DFT results

formula	symmetry	system	method	remark	thermal conductivity (lattice part, 200 K) [W/mK]	thermal conductivity (lattice part, 400 K) [W/mK]	thermal conductivity (lattice part, 600 K) [W/mK]
diamond (C)	-	substitutional Ce, charge state +2, free-carrier scattering neglected, defect concentration 1 × 10²⁰ cm⁻³	PBEsol (partly with r²SCAN force constants) + T-matrix and Boltzmann transport	the same calculation in r2SCAN missed its lab check on dopants that give free carriers; from a small supercell, whose images affect the defect strongly	504	349	323
4H-SiC	-	Na-on-C substitution, 4H crystal, +3 charged defects at 1E20 cm^-3, Na relaxes away from the C h-site, interstitial-like with an adjacent vacancy, no scattering by free electrons or holes, direction-averaged	PBEsol (partly with r²SCAN force constants) + T-matrix and Boltzmann transport	the same calculation in r2SCAN missed its lab check on dopants that give free carriers; the defect's scattering is probably a little low; from a small supercell, whose images affect the defect strongly; rough, as a distortion around the defect is nearly unstable	183	100	74.2
AlN	-	P-on-Al substitution, defect charge q = 0, n$_{def}$ = 1 × 10^20 cm^-3, orientation-averaged	HSE06 (partly with r²SCAN force constants) + T-matrix and Boltzmann transport	the same calculation in r2SCAN missed its lab check	204	109	77.8
α-Ga2O3	R-3c	Mg on Ga's site, charge -1, no free-carrier scattering, 1e20 defects/cm³, averaged over directions	r²SCAN + T-matrix and Boltzmann transport	this method missed its lab check on dopants that give free carriers; the defect's scattering is probably a little low	26.8	11.4	7.42